First-principles data

r²SCAN on HSE06 geometries run on wurtzite GaN (space group P6_3mc), P_N–As_N center, charge +1, spin 1/2, about C1 symmetry, nucleus: N with 4 Ga at 1.92 to 1.97 Å, 3.32 Å from the atom with the most spin finished: e²Qq/h (¹⁴N) = 0.30 MHz, Voronoi spin population of the atom = 0.068 electrons
r²SCAN on HSE06 geometries run on wurtzite AlN (space group P6_3mc), Va_N–Mg_Al center, charge -1, spin 1/2, about Cs symmetry, nucleus: N with 4 Al at 1.88 to 1.90 Å, 1.9 Å from the atom with the most spin, mean of 2 alike finished: e²Qq/h (¹⁴N) = 0.15 MHz, Voronoi spin population of the atom = 0.024 electrons
r²SCAN on HSE06 geometries run on h-BN, Va_B–N_B center, at the measured lattice, charge -2, spin 1/2, about C1 symmetry, nucleus: N with 3 N at 1.29 to 1.42 Å, part of the defect and with the most spin finished: e²Qq/h (¹⁴N) = -6.04 MHz, Voronoi spin population of the atom = 0.380 electrons